Formula, System, Method, Remark, Result
clean (111) surface of copper, "reaction [C2H5S]* + Hf(NMe2)4 → NMe2* + [C2H5S]Hf(NMe2)3 (Hf(NMe2)4 = tetrakis(dimethylamido)hafnium) at a full inhibitor layer of ethanethiol (bound by EtSH → C2H5S* + ½ H2; 6.1 per nm²), less one molecule per cell,, simulation cell cross-section 1.48 nm²", rev-vdW-DF2//r2SCAN+rVV10, "not checked against measurements; from a constrained structure, not a true saddle", transition-state energy (relative to the separated reactants) 1.52 eV; activation barrier (from the adsorbed state) 2.15 eV
amorphous SiO₂ with 4.1 OH per 100 Å² of surface, "reaction [C6H4N3]* + Mo(CO)6 → [C6H4N3]Mo(CO)5* + CO at a full inhibitor layer of benzotriazole (bound by benzotriazole + OH* → C6H4N3* + H2O; 2.1 per nm²), simulation cell cross-section 1.45 nm²", optB88-vdW//r2SCAN+rVV10, not checked against measurements; an unconfirmed saddle; one patch of a glass that a learned potential made; the slab has a lower form, transition-state energy (relative to the separated reactants) 0.63 eV; activation barrier (from the adsorbed state) 1.56 eV
amorphous Al₂O₃ with 7.2 OH per 100 Å² of surface, "reaction O-H* + MoO2Cl2 → O-MoO2Cl* + HCl at a full inhibitor layer of 1-octanethiol (bound by OctSH + OH* → C8H17S* + H2O; 4.5 per nm²), simulation cell cross-section 1.11 nm²", optB88-vdW//r2SCAN+rVV10, not checked against measurements; an unconfirmed saddle; one patch of a glass that a learned potential made; the slab has a lower form, transition-state energy (relative to the separated reactants) 1.35 eV; activation barrier (from the adsorbed state) 1.86 eV
amorphous Si₃N₄ with 4.3×10¹⁴ cm⁻² NH₂ and 4.3×10¹⁴ cm⁻² NH, "reaction [C6H5S]* + Mo(CO)6 → [C6H5S]Mo(CO)5* + CO at a full inhibitor layer of benzenethiol (bound by PhSH + NH2* → C6H5S* + NH3; 3.4 per nm²), simulation cell cross-section 1.16 nm²", rev-vdW-DF2//r2SCAN+rVV10, not checked against measurements; an unconfirmed saddle; its edge-sharing tetrahedra may be unusually reactive; one patch of a glass that a learned potential made; the slab has a lower form, transition-state energy (relative to the separated reactants) 2.43 eV; activation barrier (from the adsorbed state) 2.80 eV
clean (100) surface of TiN, "reaction [C6H6N]* + HfCl4 → Cl* + [C6H6N]HfCl3 at a full inhibitor layer of aniline (bound by aniline → C6H6N* + ½ H2; 4.5 per nm²), simulation cell cross-section 1.78 nm²", rev-vdW-DF2//r2SCAN+rVV10, "not checked against measurements; from a constrained structure, not a true saddle; the constraint may raise the top", transition-state energy (relative to the separated reactants) 1.39 eV; activation barrier (from the adsorbed state) 1.64 eV
clean (0001) surface of ruthenium, "reaction Hf(OtBu)4 → Hf(OtBu)3* + OtBu* (Hf(OtBu)4 = tetrakis(tert-butoxo)hafnium) at a full inhibitor layer of 3-hexyne (bound by hexyne → C6H9* + ½ H2; 3.2 per nm²), less one molecule per cell,, simulation cell cross-section 1.57 nm²", optB88-vdW//r2SCAN+rVV10, "not checked against measurements; from a constrained structure, not a true saddle; the inhibitors move aside, over an unknown barrier", "transition-state energy (relative to the separated reactants) 2.23 eV; activation barrier (from the adsorbed state) 3.36 eV; shift of the transition-state energy by the inhibitor (inhibited less uninhibited surface, each at its best site) 4.16 eV"
amorphous Ta₂O₅ with 4.7 OH per 100 Å² of surface, "reaction O-H* + Hf(NMe2)4 → O-Hf(NMe2)3* + HNMe2 (Hf(NMe2)4 = tetrakis(dimethylamido)hafnium) at a full inhibitor layer of butylphosphonic acid (bound by BuPO3H2 + OH* → PC4H10O3* + H2O; 4.7 per nm²), less one molecule per cell,, simulation cell cross-section 1.27 nm²", optB88-vdW//r2SCAN+rVV10, "not checked against measurements; a lower path may exist; from a constrained structure, not a true saddle; one patch of a glass that a learned potential made; the reference layer relaxed to a lower form; the slab has a lower form", transition-state energy (relative to the separated reactants) 4.06 eV; activation barrier (from the adsorbed state) 5.25 eV
amorphous HfO₂ with 6.7 OH per 100 Å² of surface, "reaction O-[C4H12NSi]* + Hf(NMe2)4 → O-Hf(NMe2)3* + [C4H12NSi]NMe2 (Hf(NMe2)4 = tetrakis(dimethylamido)hafnium) at a full inhibitor layer of bis(dimethylamino)dimethylsilane (bound by SiMe2(NMe2)2 + H* → SiC4H12N* + C2H7N; 1.7 per nm²), less one molecule per cell,, simulation cell cross-section 1.19 nm²", optB88-vdW//r2SCAN+rVV10, "not checked against measurements; from a constrained structure, not a true saddle; one patch of a glass that a learned potential made", transition-state energy (relative to the separated reactants) -0.44 eV; activation barrier (from the adsorbed state) 1.27 eV